Computed values

Calculations on a two-dimensional (2D) nanosheet of HfZrSe$_{2}$Te$_{2}$ (space group C2/m, monoclinic) (2 layers thick) with PBE yield a work function φ of 4.87 eV.